Calculated properties

Task: estimate the r2SCAN on HSE06 geometries result for F on O's site next to N on O's site in wurtzite ZnO (space group P63mc) (charge +1, spin 1/2, about Cs symmetry, nucleus: Zn with 1 N at 1.91 Å and 2 O at 1.92 Å, 1.91 Å from the atom with the most spin).
Answer: quadrupole coupling constant of ⁶⁷Zn 43.5 MHz and net spin within the atom's Voronoi cell 0.019 electrons